First-principles data

Crystal & Space group & Case & Functional & Remark & Magnetization M [μB/atom] \\
\hline
MnFe3Co & I4mm, #107 & - & DFT-HSE06 & - & 2.79 \\
K2CaMn2Te4 & Cm, #8 & - & DFT-r2SCAN & - & 0.00 \\
CrSb2O6 & P42/mnm & - & DFT-HSE06 & - & 0.32 \\
H4CuO2F2 & C2/m, #12 & - & LAK & - & 0.11 \\
NbRuCoGa & F-43m, #216 & - & DFT (LDA) & - & 0.17 \\
LaErCu2Si2 & P-3m1, #164 & - & DFT-HSE06 & - & 0.51 \\
Pb3MnBi2O9 & P-3m1, #164 & using the Ba3MnBi2O9 cell parameters & DFT-r2SCAN & - & 0.22 \\
beta-chromic phosphate & Cmcm, #63 & ferromagnetic (010) sheets with alternating magnetization & WC & - & 0.00 \\
Fe8Hg & I4/mmm, #139 & - & DFT-PBEsol & - & 2.15 \\
MnPdP & Pmmn, #59 & up-down-up-down spin configuration & DFT (LDA) & - & 0.00 \\
Fe3Pd & Immm & - & revTPSS & - & 2.15 \\
CsScMnCl6 & P312, #149 & - & DFT (LDA) & - & 0.56 \\
BiY2FeO6 & R3, #146 & - & DFT-r2SCAN & not the ground state & 0.50 \\
CuMnGaS3 & P1, #1 & moments aligned ↑↑↓↓ & WC & - & 0.00 \\
Ce3Te4 & I-43d, #220 & - & HISS & - & 0.57 \\
Sn2CrTe6 & C2/m & - & vdW-DF & - & 0.28 \\
FeCo2B4 & Immm & - & DFT-PBEsol & - & 0.22 \\
MnRh5 & Cmmm, #65 & - & DFT-PBEsol & - & 0.31 \\
Pd6FeAl2 & Fmmm, #69 & - & DFT-r2SCAN & - & 0.43 \\
C14H24N2NiO15P4 & C2/c, #15 & - & r2SCAN+rVV10 & - & 0.03 \\
TaIrCo4 & F-43m & +1.5% biaxial strain in the (001) plane & DFT-HSE06 & - & 1.32 \\
Ag2MnSiS4 & I-42m & spins up-up-down & DFT (LDA) & - & 0.21 \\
LaCuF6 & R-3m, #166 & - & BLYP & - & 0.00 \\
Cs2NaTiCl6 & Fm-3m, #225 & - & DFT-r2SCAN & - & 0.10 \\